DFT results

formula; symmetry; functional; remark; formation energy [eV/atom]
CoCu; I41/amd; r2SCAN; doubtful: it includes the strain energy of another functional's geometry; 0.15